Calculated properties

Sn$_{3}$CSi [#160] / PBE / theoretical density 5.486 g/cc / average nearest-neighbor distance 2.343 Å / lattice constant a 3.742 Å / c lattice constant 59.32 Å / average nearest-neighbor distance at the 4-coordinate C site 2.221 Å
ordered ZrSi$_{0.25}$Ge$_{0.75}$ [#25] / PBEsol / theoretical density 6.145 g/cc / average nearest-neighbor distance 2.742 Å / lattice constant a 3.749 Å / lattice constant b 6.794 Å / c lattice constant 6.480 Å / average nearest-neighbor distance at the 10-coordinate Zr site 3.074 Å
CoO [#131] / PBEsol / theoretical density 6.774 g/cc / average nearest-neighbor distance 1.854 Å / lattice constant a 2.673 Å / c lattice constant 5.143 Å / average nearest-neighbor distance at the 4-coordinate Co site 1.854 Å [measured: CoO (rock salt, Fm-3m): density = 6.394 g/cm³ (295 K, X-ray density)]
BePbSSe [#160] / PBEsol / theoretical density 5.633 g/cc / average nearest-neighbor distance 2.409 Å / lattice constant a 3.620 Å / c lattice constant 25.50 Å / average nearest-neighbor distance at the 6-coordinate Be site 2.857 Å
PbSn$_{3}$Si [#160] / PBE / theoretical density 5.704 g/cc / average nearest-neighbor distance 2.763 Å / lattice constant a 4.572 Å / c lattice constant 57.07 Å / average nearest-neighbor distance at the 4-coordinate Pb site 2.879 Å
ZnCuO$_{2}$ [#115] / PBEsol / theoretical density 5.831 g/cc / average nearest-neighbor distance 1.953 Å / lattice constant a 3.137 Å / c lattice constant 4.657 Å / average nearest-neighbor distance at the 4-coordinate Cu site 1.953 Å
AlAuOSe [#129] / PBEsol / theoretical density 8.316 g/cc / average nearest-neighbor distance 2.224 Å / lattice constant a 3.697 Å / c lattice constant 9.317 Å / average nearest-neighbor distance at the 3-coordinate O site 1.959 Å
cubic MoZnSr$_{2}$O$_{6}$, ε$_{biax}$ = +0.75% in the (110) plane / PBEsol / theoretical density 5.753 g/cc / average nearest-neighbor distance 2.098 Å / min. O–1NN distance 1.908 Å / maximum first-shell bond length around oxygen 2.072 Å / ε$_{⊥}$ (normal to the (110) plane) -0.620 %
YAl3N4 [P3m1] / PBEsol / theoretical density 3.873 g/cc / average nearest-neighbor distance 1.929 Å / lattice constant a 3.250 Å / c lattice constant 21.18 Å / average nearest-neighbor distance at the 4-coordinate Y site 2.167 Å
Zn$_{4}$CdAu$_{2}$Pt [#166] / PBEsol / theoretical density 12.95 g/cc / average nearest-neighbor distance 2.635 Å / lattice constant a 4.432 Å / c lattice constant 21.78 Å / average nearest-neighbor distance at the 8-coordinate Pt site 2.639 Å
Sn$_{7}$C [#156] / r2SCAN / theoretical density 5.756 g/cc / average nearest-neighbor distance 2.607 Å / lattice constant a 4.376 Å / c lattice constant 14.67 Å / mean first-shell distance at the Sn site 2.740 Å
LaSr [#187] / PBEsol / theoretical density 4.543 g/cc / average nearest-neighbor distance 3.855 Å / lattice constant a 3.855 Å / c lattice constant 6.434 Å / closest interatomic contact involving lanthanum 3.855 Å